Computed values

CaPt4Si2 (space group P42/mnm) by DFT (r2SCAN) => real part of the dielectric function at 633 nm 0.81, imaginary dielectric function ε_2(633 nm) 23
CaLaZn4 (space group F-43m) by DFT (r2SCAN) => real part of the dielectric function at 633 nm -10, imaginary dielectric function ε_2(633 nm) 18
CaMgPt (space group Pnma) by DFT (r2SCAN) => real part of the dielectric function at 633 nm -7.9, imaginary dielectric function ε_2(633 nm) 20
Hf4Ir2In5 (space group No. 10) by DFT (r2SCAN) => real part of the dielectric function at 633 nm 0.47, imaginary dielectric function ε_2(633 nm) 22